| compound | case | theory | remark | solution energy (taking up monoclinic NbON and giving off monoclinic HfO2) [eV per Nb] |
|---|---|---|---|---|
| a free-standing (001) film of 6 cation layers cut from polar orthorhombic (Pca21) HfO2 | polar axis c, 1×2 cell, with 2 × (OH⁻ added on the positive face and H⁺ added on the negative face), doped with 1 Nb for Hf and 1 N for O per 52 Å² cell, dopants in the outermost cation layer at the polarization's negative face | LDA on r²SCAN+rVV10 geometries | not checked against measurements | -0.426 |